First-principles data

Calculations on CaSb₄Te₇ (P-3m1) (at a temperature of 300 K) with r2SCAN+rVV10 yield a median mean free path of heat carriers of 11 nm, a median group velocity of heat-carrying phonons of 1.3 km/s and a median phonon lifetime (heat-carrying modes) of 9.4 ps. With DFT-r2SCAN, we obtain for calcium selenite (P2₁/c) (at a temperature of 600 K) a median mean free path of heat carriers of 7.6 nm, a median group velocity of heat-carrying phonons of 2.8 km/s and a median phonon lifetime (heat-carrying modes) of 2.5 ps. Calculations on Ba₄OBr₆ (P6₃mc) (at a temperature of 300 K) with r2SCAN+rVV10 yield a median mean free path of heat carriers of 16 nm, a median group velocity of heat-carrying phonons of 1.4 km/s and a median phonon lifetime (heat-carrying modes) of 9.9 ps. With DFT-r2SCAN, we obtain for Cu₂Mg₇O₉ (P-1) (at a temperature of 300 K) a median mean free path of heat carriers of 44 nm, a median group velocity of heat-carrying phonons of 4.6 km/s and a median phonon lifetime (heat-carrying modes) of 8.6 ps. With r2SCAN+rVV10, we obtain for wurtzite aluminum antimonide (P6₃mc) (at a temperature of 600 K) a median mean free path of heat carriers of 110 nm, a median group velocity of heat-carrying phonons of 2.4 km/s and a median phonon lifetime (heat-carrying modes) of 36 ps. With DFT-r2SCAN, we obtain for Ho₂ZnS₄ (Pnma) (at a temperature of 300 K) a median mean free path of heat carriers of 120 nm, a median group velocity of heat-carrying phonons of 2.1 km/s and a median phonon lifetime (heat-carrying modes) of 52 ps. Calculations on ZnP2S6 (C2/c) (at 300 K) with DFT-r2SCAN yield a median mean free path of heat carriers of 49 nm, a median group velocity of heat-carrying phonons of 2.5 km/s and a median phonon lifetime (heat-carrying modes) of 18 ps. With DFT-r2SCAN, we obtain for Ca₂MgO₃ (P-3m1) (at a temperature of 600 K) a median mean free path of heat carriers of 5.8 nm, a median group velocity of heat-carrying phonons of 4.5 km/s and a median phonon lifetime (heat-carrying modes) of 1.2 ps. With r2SCAN+rVV10, we obtain for ZnInGaSe₄ (I-4) (at a temperature of 300 K) a median mean free path of heat carriers of 83 nm, a median group velocity of heat-carrying phonons of 1.9 km/s and a median phonon lifetime (heat-carrying modes) of 40 ps. Calculations on TlSe-type KInS₂ (at a temperature of 300 K) with DFT-r2SCAN yield a median mean free path of heat carriers of 21 nm, a median group velocity of heat-carrying phonons of 2.5 km/s and a median phonon lifetime (heat-carrying modes) of 7.6 ps. Calculations on Sr3Fe2O5 (Immm) (at 600 K) with r2SCAN+U yield a median mean free path of heat carriers of 9.2 nm, a median group velocity of heat-carrying phonons of 3.2 km/s and a median phonon lifetime (heat-carrying modes) of 2.4 ps. Calculations on CaMn2SnO6 (R3) (at 600 K) with r2SCAN+U yield a median mean free path of heat carriers of 20 nm, a median group velocity of heat-carrying phonons of 3.4 km/s and a median phonon lifetime (heat-carrying modes) of 4.9 ps.